First-principles data

Formula, System, Functional, Remark, ¹⁷O quadrupolar coupling constant C_Q [MHz]
"InGaZnO4 (amorphous, low density, 4.75 g/cm³)", "O atom (bonded to 1 In, 1 Ga and 1 Zn; 2.78 Å from the defect) at an O vacancy (charge +2; the missing O was bonded to 1 In, 1 Ga and 1 Zn; nearest metals Zn at 1.9 Å, In at 2.2 Å, Ga at 2.5 Å, Ga at 3.2 Å and Ga at 3.3 Å)", HSE06 on r2SCAN geometries, such values missed their lab check; a learned potential made the glass, 5.13